Simulation summary

Compound & Symmetry & System & Method & Remark & d$_{NN}$(Zn–O) at q = 0 [Å] & Magnitude of the Zn displacement from its lattice site for defect charge 0 [Å] \\
\hline
tetragonal BaTiO$_{3}$ & P4mm & zinc incorporated on the barium sublattice (ZnBa) & hybrid DFT (HSE06) & the perfect host is probably unstable at 0 K & 2.02 & 1.17 \\